Relaxed structures from a DFT study of the reaction Al(CH3CH(CH2)CH3)3* → Al(CH3CH(CH2)CH3)2* + CH3CH(CH2)CH3* on Al-terminated θ-CuAl2(001) precovered with 2.7 (Cp) per nm²

They can include metastable forms and reference structures, such as a clean host or a free molecule. Learned potentials proposed many of the starting structures, and made any amorphous part.

A slab (Al80C25Cu30H25), relaxed in rev-vdW-DF2 with the first 60 atoms held:
160
Lattice="13.5152 0 0 0 13.5152 0 0 0 30" pbc="T T F"
Al 2.275 0.068 6
Al 5.474 0.428 6
Al 13.447 2.275 6
Al 3.131 2.635 6
Al 7.681 2.771 6
Al 10.88 3.131 6
Al 5.338 4.978 6
Al 8.537 5.338 6
Al 13.087 5.474 6
Al 2.771 5.834 6
Al 10.744 7.681 6
Al 0.428 8.041 6
Al 4.978 8.177 6
Al 8.177 8.537 6
Al 2.635 10.384 6
Al 5.834 10.744 6
Al 10.384 10.88 6
Al 0.068 11.24 6
Al 8.041 13.087 6
Al 11.24 13.447 6
Cu 0 0 7.218
Cu 9.461 1.352 7.218
Cu 5.406 2.703 7.218
Cu 1.352 4.055 7.218
Cu 10.812 5.406 7.218
Cu 6.758 6.758 7.218
Cu 2.703 8.109 7.218
Cu 12.164 9.461 7.218
Cu 8.109 10.812 7.218
Cu 4.055 12.164 7.218
Al 3.987 0.924 8.435
Al 7.186 1.284 8.435
Al 11.736 1.419 8.435
Al 1.419 1.779 8.435
Al 9.393 3.627 8.435
Al 12.591 3.987 8.435
Al 3.627 4.122 8.435
Al 6.826 4.482 8.435
Al 1.284 6.33 8.435
Al 4.482 6.69 8.435
Al 9.033 6.826 8.435
Al 12.232 7.186 8.435
Al 6.69 9.033 8.435
Al 9.889 9.393 8.435
Al 0.924 9.529 8.435
Al 4.122 9.889 8.435
Al 12.096 11.736 8.435
Al 1.779 12.096 8.435
Al 6.33 12.232 8.435
Al 9.529 12.591 8.435
Cu 0 0 9.653
Cu 9.461 1.352 9.653
Cu 5.406 2.703 9.653
Cu 1.352 4.055 9.653
Cu 10.812 5.406 9.653
Cu 6.758 6.758 9.653
Cu 2.703 8.109 9.653
Cu 12.164 9.461 9.653
Cu 8.109 10.812 9.653
Cu 4.055 12.164 9.653
Al 5.457 0.41 10.792
Al 13.433 2.246 10.792
Al 10.882 3.111 10.784
Al 5.328 4.959 10.802
Al 2.767 5.802 10.785
Al 10.738 7.654 10.794
Al 8.18 8.511 10.789
Al 2.631 10.362 10.791
Al 0.079 11.211 10.781
Al 8.013 13.072 10.782
Al 2.284 0.08 10.904
Al 3.117 2.612 10.922
Al 7.674 2.805 10.888
Al 8.516 5.333 10.939
Al 13.079 5.493 10.884
Al 0.405 8.023 10.912
Al 4.962 8.21 10.889
Al 5.84 10.727 10.931
Al 10.399 10.913 10.877
Al 11.232 13.438 10.933
Cu 9.432 1.33 12.078
Cu 1.315 4.011 12.076
Cu 6.711 6.753 12.1
Cu 2.641 8.077 12.13
Cu 12.135 9.417 12.079
Cu 8.119 10.81 12.101
Cu 4.054 12.101 12.138
Cu 5.374 2.69 12.154
Cu 10.779 5.4 12.153
Cu 13.492 13.499 12.154
Al 7.108 1.063 12.998
Al 12.504 3.756 13
Al 4.379 6.481 13.008
Al 9.79 9.186 12.995
Al 1.679 11.863 13.008
Al 9.64 3.48 13.237
Al 1.506 6.169 13.232
Al 6.894 8.931 13.226
Al 12.343 11.57 13.228
Al 4.326 0.739 13.302
Al 1.063 1.854 13.333
Al 6.424 4.581 13.35
Al 3.657 9.959 13.349
Al 9.204 12.677 13.288
Al 11.626 1.229 13.434
Al 3.509 3.947 13.413
Al 8.903 6.659 13.435
Al 11.794 7.292 13.362
Al 0.786 9.311 13.447
Al 6.283 12.025 13.442
C 2.189 1.873 15.025
C 7.564 4.583 15.03
C 12.93 7.257 15.032
C 6.093 9.543 14.984
C 10.27 12.659 15.013
C 3.398 0.919 15.131
C 8.751 3.597 15.091
C 0.575 6.24 15.068
C 4.556 9.49 15.134
C 11.452 11.669 15.084
C 10.981 0.49 15.27
H 8.479 2.558 15.34
C 2.85 3.245 15.258
H 0.273 5.201 15.283
C 8.269 5.932 15.277
C 0.163 8.582 15.297
H 11.176 10.629 15.323
C 6.389 11.032 15.267
H 4.145 8.5 15.389
H 3.161 13.395 15.406
H 2.176 4.031 15.629
H 7.411 11.241 15.623
H 10.336 1.287 15.669
H 7.623 6.733 15.672
H 13.054 9.39 15.709
H 6.542 8.924 15.795
H 1.499 1.649 15.87
H 6.889 4.36 15.887
H 12.261 7.041 15.896
H 9.578 12.443 15.859
C 4.36 1.633 16
C 9.736 4.258 15.975
C 1.562 6.848 15.992
C 12.432 12.321 15.979
C 12.161 0.136 16.082
C 4.041 2.955 16.072
C 9.457 5.587 16.078
C 1.323 8.181 16.117
C 4.243 10.594 16.071
C 5.287 11.462 16.147
H 5.254 1.179 16.43
H 10.613 3.761 16.396
H 2.409 6.312 16.426
H 13.302 11.817 16.408
H 12.772 0.862 16.622
H 4.629 3.716 16.591
H 10.068 6.318 16.612
H 3.272 10.737 16.55
H 1.941 8.876 16.686
H 5.287 12.391 16.718
